Crystal  Symmetry  System  Method  Remark  Result
Ba2Si5N8  Pmn21  (001) surface, ending in Si over Ba, from the bulk band edges  HSE  -  ionization energy 3.72 eV
NaCl-type HoS (100)  -  top layer HoS, then HoS  r²SCAN  -  surface energy 0.67 J/m2
Ca4Nb2O9  P21/c  Ca vacancy, site 4e at 0.41 0.05 0.16, in the growth that favours it most  r2SCAN with HSE06 band edges  By its imaginary polar vibration the perfect crystal would distort at 0 K, and these numbers are for the undistorted form  formation energy with Fermi level in mid gap 1.07 eV
Mg2GaPN4  Pmn21  substitutional zinc impurity at the gallium site  r2SCAN with HSE06 band edges  further charges may be stable  unpaired electrons (charge 0) 1; unpaired electrons (charge -1) 0.00
Fe5CoGe6  P2/m  (100) surface, ending in half a plane of Fe over FeGe3  r²SCAN  -  tensile surface stress averaged over directions 1.2 N/m
La2NiIrO6 (010)  P21/c  top layer a half-occupied layer of O, then a half-occupied layer of O and La  r²SCAN  -  tensile surface stress averaged over directions -0.7 N/m
Ga2O3  -  interstitial tin (Sn_{i}) diffusion, β-phase, charge state +4  r²SCAN  r2SCAN's barrier changed by +0.36 eV from the smaller supercell to the larger, so it may not be converged in the cell's size; In r2SCAN a form with the displaced host atom further from the guest, or the host further rearranged, lies up to 0.5 eV below the lowest compact form; this method missed its lab check  migration barrier (along [0 0 1]) 1.11 eV
BaSr2Zn2Si2  R-3m  -  r2SCAN+rVV10  -  nearest neighbours (Zn–Si) 2.48 Å; nearest neighbours (Sr–Si) 3.28 Å; nearest neighbours (Ba–Zn) 3.50 Å
YSbS3  P21/m  substitutional nitrogen impurity at the sulfur site, at (0.46, 0.25, 0.33) on a 2e lattice site  r2SCAN+rVV10 with HSE06 band edges  -  unpaired electrons (charge +2) 1; unpaired electrons (charge +1) 0.00; unpaired electrons (charge -1) 0.00
columbite-type ZnV2O6  -  vacant vanadium site  r2SCAN with HSE06 band edges  -  unpaired electrons (charge +1) 0.00; unpaired electrons (charge 0) 1; unpaired electrons (charge -1) 0.00; unpaired electrons (charge -2) 1; unpaired electrons (charge -3) 0.00; unpaired electrons (charge -4) 1
La16Al13 (10-10)  P-62m  top layer Al, then 2 La  r²SCAN  -  outer atoms move out from slab middle (Al) -0.19 Å
CeRuB2  Pnma  (001) surface, ending in Ce over Ru  r²SCAN  -  work function 3.09 eV
SrO2  C2/c  -  r2SCAN with HSE06 band edges  only lower bounds  p type limit above valence band 0.09 eV
PbGaO(BO3)  Pnma  (101) face, top layer O, then B, Pb, 2 O, Pb and O, from the bulk band edges  r²SCAN  -  ionization energy 7.01 eV
ErPS (001)  Pnma  top layer 2 S, then Er  r²SCAN  4f levels left out  empty surface states below conduction bottom 0.10 eV; tensile surface stress averaged over directions 3.2 N/m
NaAg3O2 (011)  Ibam  top layer a half-occupied layer of Na, then O, from the bulk band edges  HSE  -  ionization energy 4.43 eV